With r²SCAN, we obtain for Ag5Cu2 (I4/mmm, #139) a density of states within about 0.2 eV of the Fermi level of 0.265 states/eV per atom.

With r²SCAN, we obtain for a Cd atom occupying a Mg lattice site in wurtzite-stannite MgCu2SiS4 (1 in 4) a lattice constant a of 7.555 Å, a lattice constant b of 6.417 Å, a lattice constant c of 6.187 Å, a mean distance from the doped site to its 4 nearest neighbours of 2.542 Å and a change in volume per atom of 1.044 %.

With revTPSS, we obtain for a (11-20)-oriented surface of In2Al3P5 (R3m, #160) (4.0 Å film) an electron affinity of 3.6 eV.

Calculations on a (010)-oriented surface of InAuNiSn (C2/m, #12) (6.2 Å film) with SOGGA yield a theoretical band gap of 0.0 eV.

With OFR2, we obtain for ScInLa2Se6 (Pm, #6) a hole mass (harmonic mean over directions) of 0.555 m_e.

With HISS+SOC, we obtain for a (101)-oriented surface of Ca3W2N6 (I4/mmm, #139) (7.6 Å film) (remark: doubtful: this k-mesh is coarse for a metal) an ionization potential of 5.1 eV.

Calculations on Ir4Ni4Pd (I4/mmm, #139) with HSE06 yield a density of states within about 0.4 eV of the Fermi level of 0.527 states/eV per atom, a spin polarisation near the Fermi level of -0.71 %, a largest spin moment on one atom of 1.096 μB and an energy of mixing from Ir4Ni5 and Ir4Pd5 in the I4/mmm structure of -148.6 meV/atom.

With PBEsol, we obtain for the (101) surface of CaNi4Si2 (I4/mcm) (7.6 Å film) a work function of 3.9 eV.